Crystal  Space group  Theory  Remark  Configurational energy relative to the ordered P-4m2 structure containing 33% unlike pairs [meV/atom]
Hg2SeTe  I212121  LDA  doubtful: it includes the strain energy of another functional's geometry  -1.711